Task: estimate the HSE06-D3(BJ)//r²SCAN+rVV10 result for the reaction O-H* + Si(OH)(OtBu)3 → O-Si(OH)(OtBu)2* + tBuOH (Si(OH)(OtBu)3 = tris(tert-butoxy)(hydroxy)silane) on methylated amorphous SiO2 (a model of SiOCH), with 2.8 Si-CH3 and 1.4 OH per nm² (1.45 nm² cell) (remark: r2SCAN+rVV10 missed its lab check on barriers; one patch of a glass that a learned potential made; the slab may have a lower form).
Answer: energy barrier with respect to the adsorbed state 1.25 eV and TS energy relative to separated reactants 0.07 eV

Q: What does HSE06-D3(BJ)//r²SCAN+rVV10 give for the etch step Cl(g) → Cl (on the site's own Si), with the surface's Si-Si (the named bond) parted (the first reaction of Cl• near the Si-Si back bond of (*Si)2SiCl2; once the site has reacted with 1 HCl) on Si(111) with one H on each top Si atom (1.15 nm² cell) (remark: this method missed its lab check on barriers; a barrierless path may exist; a structure isn't fully relaxed; another bond may react more easily; its electronic state is in doubt; semilocal DFT tends to lower or remove radicals' barriers; the etchant has already bound at the start; the path was followed in a higher electronic state; the saddle may be that of another motion)?
A: The activation energy from the initial state is 0.47 eV.

Q: What does rev-vdW-DF2//r²SCAN+rVV10 give for the reaction CH3Cl(g) → CH3* + Cl* (dissociative adsorption; CH3 goes to the C atom and Cl to the Si atom) at an atom of a step's edge and a top atom bonded to it (bare C and bare Si) on otherwise hydrogen-terminated 4H-SiC(0001) surface with steps one bilayer high (2.62 nm² cell) (remark: r2SCAN+rVV10 missed its lab check on barriers)?
A: The activation energy with respect to the adsorbed reactant is 0.73 eV, the transition state energy with respect to the isolated reactants is -0.02 eV and the ΔE‡_rev is 3.52 eV.

Task: estimate the r²SCAN+rVV10 result for the reaction WCl5 → WCl5* (between the inhibitors) at a full inhibitor layer of butanethiol (bound by BuSH → C4H9* + S* + ½ H2; 2.7 per nm²) on clean W(110) (1.48 nm² cell) (remark: not checked against measurements; the adsorbed precursor is ionized, so this holds only at about one per cell; the inhibitors move aside, over an unknown barrier; the top may be a constrained point on the way into the layer).
Answer: energy barrier with respect to the adsorbed state 0.21 eV

Task: estimate the RPBE//r²SCAN+rVV10 result for the reaction SiH2Cl2(g) → SiH2Cl* + Cl* (dissociative adsorption; SiH2Cl goes to the Ge atom and Cl to the Si atom) at two neighbouring rebonded atoms at a step's foot (bare Si and bare Ge) on otherwise H-terminated Si(001)-(2×1) with rebonded SB steps (4.73 nm² cell) (remark: r2SCAN+rVV10 missed its lab check on barriers; a barrierless path may exist).
Answer: activation energy with respect to the adsorbed reactant 0.15 eV, transition state energy with respect to the isolated reactants 0.15 eV and ΔE‡_rev 1.83 eV

Task: estimate the rev-vdW-DF2//r²SCAN+rVV10 result for the etch step *NH + HBr(g) → Br (on 1 Si) + *NH-H (HBr splitting its H-Br bond; once the site has reacted with 1 HBr) on bare β-Si3N4(10-10) (1.32 nm² cell) (remark: not checked against measurements; a barrierless path may exist).
Answer: reaction barrier measured from the adsorbed initial state 0.00 eV and barrier height relative to the separated reactants -0.47 eV